tetragonal TiAuGa2 [P4/mmm] / r²SCAN / electrons per atom (filled shells, Ga 4p) 2.3 / band centre from the Fermi level (filled shells, Ga 4p) -4.02 eV
tetragonal CsRb2PdCl5 [P4/mbm] / r2SCAN+rVV10 / electrons per atom (filled shells, Cs 5p) 6.0 / band centre from the valence band top (filled shells, Cs 5p) -6.62 eV / electrons per atom (filled shells, Rb 4p) 6.0 / band centre from the valence band top (filled shells, Rb 4p) -8.96 eV / electrons per atom (filled shells, Pd 4d) 8.8 / band centre from the valence band top (filled shells, Pd 4d) -1.51 eV
monoclinic Ag3Ni3PtO8 [C2/m] / r2SCAN+U / electrons per atom (filled shells, O 2p) 5.0 / band centre from the Fermi level (filled shells, O 2p) -3.92 eV
C17H16N2S3 [P-1] / r2SCAN+rVV10 / electrons per atom (filled shells, S 3p) 4.1 / band centre from the valence band top (filled shells, S 3p) -2.86 eV
monoclinic Au2GeV2Se4 [P21/c] / r2SCAN+rVV10 / electrons per atom (filled shells, Au 5d) 9.6 / band centre from the Fermi level (filled shells, Au 5d) -4.65 eV / electrons per atom (filled shells, Ge 4s) 1.7 / band centre from the Fermi level (filled shells, Ge 4s) -8.39 eV / electrons per atom (filled shells, Ge 4p) 2.7 / band centre from the Fermi level (filled shells, Ge 4p) -4.08 eV
hexagonal Sc3IrIn3Ge2 [P-62m] / r²SCAN / electrons per atom (filled shells, In 5p) 2.3 / band centre from the Fermi level (filled shells, In 5p) -4.13 eV / electrons per atom (filled shells, Ge 4s) 1.3 / band centre from the Fermi level (filled shells, Ge 4s) -9.37 eV / electrons per atom (filled shells, Ge 4p) 3.2 / band centre from the Fermi level (filled shells, Ge 4p) -3.39 eV
Ba2Rh3Sn [R-3m] / r²SCAN / electrons per atom (filled shells, Ba 5p) 5.9 / band centre from the Fermi level (filled shells, Ba 5p) -13.28 eV / electrons per atom (filled shells, Rh 4d) 8.7 / band centre from the Fermi level (filled shells, Rh 4d) -1.73 eV / electrons per atom (filled shells, Sn 5s) 1.4 / band centre from the Fermi level (filled shells, Sn 5s) -7.88 eV
tetragonal CaMn4Al8 [I4/mmm] / r²SCAN / electrons per atom (filled shells, Mn 3d) 5.8 / band centre from the Fermi level (filled shells, Mn 3d) -2.47 eV / electrons per atom (filled shells, Al 3p) 2.4 / band centre from the Fermi level (filled shells, Al 3p) -3.49 eV
tetragonal Sr2Pd4AuAs3 [P-4m2] / r²SCAN / electrons per atom (filled shells, Pd 4d) 9.4 / band centre from the Fermi level (filled shells, Pd 4d) -3.22 eV / electrons per atom (filled shells, Au 5d) 9.8 / band centre from the Fermi level (filled shells, Au 5d) -4.37 eV / electrons per atom (filled shells, As 4s) 1.7 / band centre from the Fermi level (filled shells, As 4s) -11.44 eV
Sc2Zn6Sn3 [P-62m] / r²SCAN / electrons per atom (filled shells, Sc 3d) 2.0 / band centre from the Fermi level (filled shells, Sc 3d) -1.82 eV / electrons per atom (filled shells, Zn 3d) 10 / band centre from the Fermi level (filled shells, Zn 3d) -8.09 eV / electrons per atom (filled shells, Sn 5s) 1.6 / band centre from the Fermi level (filled shells, Sn 5s) -8.19 eV
orthorhombic Hf2TaVGe2 [Immm] / r²SCAN / electrons per atom (filled shells, Hf 5d) 3.1 / band centre from the Fermi level (filled shells, Hf 5d) -2.17 eV / electrons per atom (filled shells, Ta 5d) 4.1 / band centre from the Fermi level (filled shells, Ta 5d) -2.17 eV / electrons per atom (filled shells, V 3d) 4.0 / band centre from the Fermi level (filled shells, V 3d) -1.58 eV
TaOsTe4 [Pmn21] / r2SCAN+rVV10 / electrons per atom (filled shells, Te 5p) 4.1 / band centre from the Fermi level (filled shells, Te 5p) -3.22 eV
cubic ScAgAuIn [F-43m] / r²SCAN / electrons per atom (filled shells, In 5s) 1.3 / band centre from the Fermi level (filled shells, In 5s) -6.32 eV / electrons per atom (filled shells, In 5p) 2.8 / band centre from the Fermi level (filled shells, In 5p) -3.12 eV
tetragonal SrPbBr2F2 [P4mm] / r²SCAN / electrons per atom (filled shells, Pb 6s) 1.9 / band centre from the valence band top (filled shells, Pb 6s) -5.69 eV / electrons per atom (filled shells, Pb 6p) 0.9 / band centre from the valence band top (filled shells, Pb 6p) -2.91 eV / electrons per atom (filled shells, Br 4p) 5.6 / band centre from the valence band top (filled shells, Br 4p) -1.01 eV
orthorhombic La4Ni2Rh [Fdd2] / r²SCAN / electrons per atom (filled shells, Rh 4d) 8.3 / band centre from the Fermi level (filled shells, Rh 4d) -2.66 eV
tetragonal FeIr2Pt [I-4m2] / r²SCAN / electrons per atom (filled shells, Fe 3d) 6.5 / band centre from the Fermi level (filled shells, Fe 3d) -3.72 eV / electrons per atom (filled shells, Ir 5d) 8.0 / band centre from the Fermi level (filled shells, Ir 5d) -3.56 eV / electrons per atom (filled shells, Pt 5d) 8.9 / band centre from the Fermi level (filled shells, Pt 5d) -4.39 eV